Task: estimate the WC result for cubic BaTaO3 (Pm-3m).
Answer: Poisson's ratio (Hill average) 0.275, longitudinal speed of sound in a polycrystal 6.119 km/s, transverse speed of sound in a polycrystal 3.409 km/s and elastic Debye temperature 474.0 K